According to PET-MAD-S 1.6 (machine-learned potential), triclinic ordered PtI$_{0.5}$Br$_{1.5}$ (P1) (ε$_{biax}$ = -2% in the (001) plane) has a volume of 29.8 Å³ per atom.